Calculated properties

Q: What does r²SCAN give for the (11-20) Zn₄Mg₇BaO₁₂ surface (P3m1, no. 156) (remark: perhaps lowered by a distortion)?
A: The surface energy is 0.7 J/m².

Task: estimate the r²SCAN result for the (20-21) Al₃Pd₂U surface (P6/mmm, no. 191).
Answer: surface energy 1.7 J/m²

Q: What does r²SCAN give for the (100) Mo₈RhSc₁₅O₄₈ surface (Fmm2, no. 42)?
A: The surface energy is 0.9 J/m².

Q: What does r²SCAN give for the (10-12) GaCu₃Nb₂ surface (P6₃/mmc, no. 194)?
A: The surface energy is 2.1 J/m².

Q: What does r²SCAN give for the (100) Ga₁₆Te₈Se₃₁S surface (Cm, no. 8)?
A: The surface energy is 0.2 J/m².

Q: What does r²SCAN give for the (130) surface of Ba8In8O19 (Cm) (remark: may be polar)?
A: The surface energy is 1.0 J/m².

Task: estimate the PBEsol result for the (231) surface of Ta4W (I4/m).
Answer: surface energy 3.0 J/m²

Task: estimate the r²SCAN result for the (11-23) V₉Ta₄ surface (R-3m, no. 166).
Answer: surface energy 2.7 J/m²

Q: What does r²SCAN give for the (102) surface of chalcopyrite AgGaSe2 (I-42d)?
A: The surface energy is 0.4 J/m².

Task: estimate the r²SCAN result for the (103) Sc₁₁Ge₁₀ surface (I4/mmm, no. 139).
Answer: surface energy 1.3 J/m²

Q: What does r2SCAN+rVV10 give for the (011) surface plane of lanthanum stannate (La₂Sn₂O₇) (P2₁/m, no. 11)?
A: The surface energy is 0.7 J/m².

Q: What does r²SCAN give for the (10-1) surface of Sr16GeSi7O32 (P1)?
A: The surface energy is 0.9 J/m².